First-principles data

| compound | space group | case | theory | remark | log10 of the solubility in Ar atoms per host atom (100 °C) | log10 of the solubility in Ar atoms per host atom (400 °C) | log10 of the solubility in Ar atoms per host atom (800 °C) |
|---|---|---|---|---|---|---|---|
| cubic Al1 Os1 | Pm3̄m | interstitial Ar atom (Arᵢ), Ar partial pressure 1 bar, compound phases not considered | r2SCAN | not checked against measurements; the small cell strains the interstitial, raising its energy | -175.9 | -100.3 | -65.2 |
| cubic Pd | Fm3̄m | interstitial Ar atom (Arᵢ), Ar kicks one Pd atom off its site and occupies it, Ar pressure of 1 bar, assuming no compound formation | PBEsol on rescaled r2SCAN geometries | not checked against measurements; run without spin, though r2SCAN would give the crystal moments; the small cell strains the interstitial, raising its energy | -128.9 | -74.0 | -48.4 |